Calculated properties

dielectric-dependent r²SCAN hybrid on r²SCAN geometries run on AlAs (aluminum arsenide) (F-43m), Al vacancy at the Al core of the 90° Shockley partial, Burgers vector 1/6⟨112⟩, line along ⟨110⟩, glide plane (111), core structure: glide set, with the double-period reconstruction, one defect per 16.1 Å of line (remark: the same calculation in r2SCAN missed its lab check in Si; includes the potential of a charged line, which depends on the cell) finished: dislocation binding energy with the Fermi level at the middle of the band gap, positive if attractive, defect charge -2 in the bulk and +1 at the dislocation core = 3.45 eV
DD-RSH-CAM run on stibnite Sb2S3, Zn dopant on a Sb site, 4c Wyckoff site, 6 S neighbors, mean distance 2.84 Å finished: d_min(Zn–S), q = +1 = 2.35 Å, off-center distance of the Zn dopant, charge state +1 = 0.76 Å, d_min(Zn–S), q = -1 = 2.30 Å, off-center distance of the Zn dopant, charge state -1 = 0.98 Å
r²SCAN+rVV10//rev-vdW-DF2 run on reaction Sc(N(CH3)2)3* → Sc(CH3NCH2)(N(CH3)2)2* + H* on Al/Sc-terminated Al3Sc(111) precovered with 15.3 Al per nm², surface cell area 2.03 nm² (remark: the same calculation in rev-vdW-DF2 missed its lab check on clean surfaces' barriers; the barrier may be far too high, as the path may not begin at the reactant's lowest pose; the surface itself rearranges; only an estimate, as no saddle converged) finished: Ea,app (from the gas-phase reactant) = -3.18 eV, transition-state destabilisation relative to the clean surface, both energies referenced to the gas (positive = less stable) = -1.04 eV
RPBE//rev-vdW-DF2 run on H abstraction from CH3CH(CH3)OH* forming CH3C(CH3)OH* and H* on Mo(110) functionalized with 2.3 acac per nm², 1.75 nm² cell, acac: acetylacetonate (remark: the layer has a lower arrangement that the search missed; the barrier may be too high, as the path starts above the reactants' lowest state) finished: Ea,app (from the gas-phase reactant) = 2.19 eV
PBEsol on HSE06 geometries run on 4H-SiC (P63mc), Si on C's site next to Ti on Si's site, 4H polytype, charge -1, spin 1/2, on the quasi-cubic site of C and the quasi-cubic site of Si, about Cs symmetry, nucleus: Si with 3 Si at 2.17 Å and 1 Ti at 2.35 Å, part of the defect, 2.35 Å from the atom with the most spin finished: net spin within the atom's Voronoi cell = 0.012 electrons
HSE06 run on zircon-type ZrSiO4, La dopant on a Zr site next to an O vacancy, charge -2, spin 1/2, about Cs symmetry, nucleus: O with 1 Si at 1.69 Å and 2 Zr at 2.11 to 2.32 Å, 2.32 Å from the atom with the most spin finished: a_iso(¹⁷O) = 10.2 MHz, axial component of the ¹⁷O hyperfine tensor, (A∥ − A_iso)/2 = 1.06 MHz, oxygen-17 quadrupole coupling constant (QCC) = -2.51 MHz, asymmetry of the EFG tensor = 0.52, net spin within the atom's Voronoi cell = 0.005 electrons, spin-up minus spin-down s occupation in the atom's PAW sphere = -0.001 electrons
transition-state theory on HSE06-D3(BJ)//r²SCAN+rVV10 with a CCSD(T) cluster correction run on H-covered Si(001)-2×1, reaction Ga(CH3)3(g) + H* → Ga(CH3)2* + CH4(g) (exchange with a surface group; the two bonds swap partners) at a surface Ge atom next to Ge, 2.36 nm² cell (remark: not checked against measurements) finished: log10 of the rate constant (s⁻¹) for reaction from the adsorbed state at 800 °C = 6.7, log10 of the rate constant (s⁻¹) for reaction from the adsorbed state at 1000 °C = 7.5
r²SCAN run on indium gallium oxide (amorphous, 3 In per 1 Ga), Ga atom (bonded to 4 O; 3.67 Å from the defect) at an O vacancy (charge +2; the missing O was bonded to 3 In and 1 Ga; nearest metals In at 2.0 Å, In at 2.0 Å, Ga at 2.2 Å, In at 2.6 Å and Ga at 3.7 Å) (remark: not checked against measurements; a learned potential made the glass; without the cell's charged background, about 0.2 eV higher per unit of positive charge; with the core hole its sign may differ) finished: initial-state Ga 1s binding energy relative to the average for gallium in the defect-free film = 0.21 eV, ΔEB(Ga 1s, initial state) with respect to the same site in the defect-free cell = 0.08 eV
binary-encounter-Bethe (BEB) theory on G0W0 levels//ωB97X-D3(BJ) run on gaseous ZnCl(hfac), name: chloro(hexafluoroacetylacetonato)zinc (remark: this method missed its lab check) finished: peak electron-impact total ionization cross section (TICS) = 22.9 Å²
HSE06 run on oxygen-vacancy–hydrogen complex near the interface of o-HfO2(100) grown on a-SiO2, 0.7 Å deep in the o-phase HfO2, relative to interface 1 (remark: one site in one model; the passivant doesn't stay bonded at the defect; its depth differs with its charge; this method missed its lab check) finished: isotropic 177Hf hyperfine parameter at the most spin-polarized atom in charge state +2 = 282.0 MHz
ωB97M-V//ωB97X-D3(BJ) run on gas-phase ligand-exchange reaction TaH2F3 + BH3 → TaH3F2 + BH2F (remark: not checked against measurements) finished: molar reaction enthalpy ΔrH at T = 298 K = 18.1 kJ mol⁻¹, reaction Gibbs energy ΔrG at 100 °C and 1 bar = 12.4 kJ mol⁻¹, reaction Gibbs energy ΔrG at 200 °C and 1 bar = 10.9 kJ mol⁻¹, reaction Gibbs energy ΔrG at 300 °C and 1 bar = 9.5 kJ mol⁻¹, reaction Gibbs energy ΔrG at 400 °C and 1 bar = 8.1 kJ mol⁻¹
r²SCAN+rVV10 run on slab model of the orthorhombic Pca21 Hf0.5Zr0.5O2 (001) surface (free-standing, 6 cation layers), c-axis polarization, alternating hafnium and zirconium planes, uptake of 1 H2O per face, negative face gaining 1 H⁺ from the positive face, both per 26 Å² cell (remark: not checked against measurements; rough, as the bare film leaves this phase) finished: reaction energy per cell of the bare film taking up H2O (negative when exothermic) = -3.026 eV
RPBE//r²SCAN+rVV10 run on α-AlF3 (11-20), reaction Al* + 3 F* + 3 HCOOH(g) → Al vacancy + Al(HCOO)3(g) + 3 HF(g) at a top Al atom (originally bonded to 5 F), 1.39 nm² surface cell (remark: r2SCAN+rVV10 missed its lab check on which materials etch) finished: ΔE_overall per atom removed = 2.61 eV
PBEsol run on Ta (Im-3m), Cr on Ta's site at the 1/2⟨111⟩ screw dislocation, b = 1/2⟨111⟩, line direction ⟨111⟩, defect spacing of 8.5 Å along the line (remark: the same calculation in r2SCAN missed its lab check) finished: binding energy to the dislocation (positive = attractive) = 0.04 eV
rev-vdW-DF2//r²SCAN+rVV10 run on SiMe3Cl adsorbed on bare α-Al2O3(1-102), coverage 0.82 per nm², reacted: split into SiC3H9 (on O) and Cl (on Al), 1 Si-Cl bond opened (remark: not checked against measurements; other products may be lower) finished: reactive adsorption energy from the gas (negative if exothermic) = -1.38 eV
r²SCAN molecular dynamics run on HfO2(-111) (monoclinic), bare then modified, O ⟶ 2 Cl at 5.3 nm⁻², recoil ejection of HfCl3 from the surface, HfCl3 launched as a whole along the outward normal, its Hf having 3 bonds to surface Cl and lying 1.59 Å below the outermost atom, 1.31 nm² surface cell, T = 0 K (remark: not checked against measurements; may be off, as the trajectory didn't conserve energy well) finished: estimated kinetic energy of outward center-of-mass motion of escaped HfCl4 for a recoil of 1.694 eV = 0.05 eV
r²SCAN with HSE06 band edges run on WO3 (tungsten oxide) (P2_1/c), Re dopant on a W site, under the most favourable growth conditions for the dopant, Δμ_Re = -3.75 eV and Δμ_W = -5.96 eV relative to the elemental phases (remark: not checked against measurements) finished: formation energy E_f of the defect with charge +1 for a Fermi level at the top of the valence band = -2.06 eV, formation energy (EF = Eg/2) = -0.51 eV
RPBE//rev-vdW-DF2 run on CH3CH2CH2CH3 on the Co/Si-terminated (110) surface of CoSi2 (remark: the same calculation in rev-vdW-DF2 missed its lab check) finished: energy of adsorption (negative = exothermic) = 0.21 eV, formation energy ΔEf with respect to gaseous CH4 and H2 = 2.59 eV
PBEsol ΔSCF on r²SCAN+rVV10 geometries run on bare (111) slab of bixbyite-phase In2O3, surface O atom (bonded to H and 3 In; 0.1 Å above the adsorbate-free surface's top heavy atom) beside reacted HCl (split into Cl (on In) and H (on O)), adsorbate coverage of 0.56 per nm² (remark: its lab check passed, but had no case like this; other products may be lower) finished: BE(O 1s) relative to E_vac of the surface prior to adsorption (single-line experimental calibration) = 537.08 eV, O 1s chemical shift referenced to the substrate's own O 1s line = 1.98 eV
LAK on r²SCAN geometries run on amorphous mixed oxide of indium, gallium and zinc in the atomic proportions 1:2:1, hydroxyl's H at interstitial H (charge +1) (remark: such values missed their lab check, which had only other elements; a learned potential made the glass; some sites include a lasting rearrangement of the glass) finished: average absolute value of C_Q(²H) across the 3 O–H sites whose O has 2 In and 1 Zn bonded neighbors = 0.264 MHz, average absolute value of C_Q(²H) across the 5 O–H sites whose O has 1 In and 1 Ga bonded neighbors = 0.201 MHz, size of the quadrupole coupling C_Q of ²H (mean over the 3 sites where its O is bonded to 1 In, 1 Ga and 1 Zn) = 0.215 MHz
r²SCAN on r²SCAN+rVV10 geometries run on bare Cu(111), Ti atom (bonded to 4 N, and to Cu of the surface) of intact adsorbed Ti(NMe2)4, coverage 0.67 per nm² finished: Q_Bader of Ti (ground state) = 1.98 e, Q_Bader of Ti (final state, incl. core-hole charge) = 1.64 e, Bader electrons gained by the adsorbate upon core-hole creation (overestimates the charge transfer) = 0.96
r²SCAN+rVV10//rev-vdW-DF2 run on Al(CH3)3 adsorbed on Cl-precovered (10.0 nm⁻²) Al-terminated Al3Ti(110), surface cell area 1.4 nm² (remark: the same calculation in rev-vdW-DF2 missed its lab check on clean surfaces; the surface itself rearranges; the layer has a lower arrangement that the search missed; may include a further rebuilding of the surface) finished: energy of adsorption (negative = exothermic) = -0.58 eV
r²SCAN run on GaN (P63mc) with P on 6.25% of the N sites (2.7×10²¹ cm⁻³), periodic array of neutral dopants, at the undoped r2SCAN lattice, no spin-orbit coupling (remark: not checked against measurements; the valence band edge is ill-defined) finished: theoretical mean position of the P p gap level above E_VBM = 0.29 eV, theoretical lower edge of the P p gap level relative to the VBM = -0.42 eV, theoretical top of the P p level in the gap, above the valence band edge = 0.81 eV, occupation of the in-gap P p state = 100 %, fraction of the P p level in the band gap residing on P = 28 %
LDA run on rutile TiO2 supercell (16 formula units) with 1 Y and 1 P substituting for Ti atoms, lowest-energy config. found, stress = 0, SG P1, ideal rutile axes, a ≤ b (remark: not checked against measurements; the rutile cell can't hold a distortion that may lower it; undoped rutile TiO2 comes out much too soft; includes local shifts around the defects) finished: average polar shift of Ti in the a direction = 0.001 Å, average Ti polar off-centering along b = 0.019 Å, average c-axis polar displacement of titanium atoms = 0.042 Å